Simulation summary

PBEsol on r²SCAN+rVV10 geometries predicts that anatase-type TiO₂ with Ti-site co-doping by 1 Lu and 1 Ta per 16 formula units (most favorable arrangement found, cell and ions relaxed, space group Pm, axes referred to ideal anatase, a ≤ b) (remark: not checked against measurements) has a mean Z*_aa(Ta) of 7.15 e, an average Born effective charge of Ta along the b axis of 5.89 e, a mean tantalum Born dynamical charge along c of 6.85 e, a mean Z*_aa(O) of -3.17 e, an average Born effective charge of O along the b axis of -3.16 e and a mean oxygen Born dynamical charge along c of -2.77 e.